DFT results

N/Ti-terminated TiN(100) with adsorbed Ti(HI)N by rev-vdW-DF2 → d_min(Ti–N), adsorbate Ti to surface N 1.96 Å, minimum Ti-Ti bond length between adsorbate and surface 2.75 Å, d_min(N–Ti), adsorbate N to surface Ti 1.88 Å, Ti–I bond distance in the adsorbate 2.76 Å, I–H bond distance in the adsorbate 1.77 Å, Ti–N bond distance in the adsorbate 1.74 Å